DFT results

| Crystal | Symmetry | Theory | L* (CIELAB colour) | a* | CIELAB yellow-blue coordinate b* | CIELAB chroma C* |
|---|---|---|---|---|---|---|
| ordered Ba$_{0.5}$Sr$_{0.5}$Zn | P4/mmm, No. 123 | r2SCAN | 82 | 1 | 0.00 | 1 |
| Rh$_2$ScSi$_2$ | I4/mmm, No. 139 | r2SCAN | 80 | -4 | 15 | 15 |
| Ta$_3$In$_2$Se$_6$ | P$\bar{6}$m2, No. 187 | r2SCAN+rVV10 | 68 | 0.00 | -8 | 8 |
| Al$_2$GaGe | R3m, No. 160 | r2SCAN | 85 | 5 | 2 | 5 |